DFT-HSE06 predicts that F$_{12}$Fr$_{2}$KMo$_{3}$ (R$\bar{3}$m, No. 166) has a calculated band gap of 3.27 eV.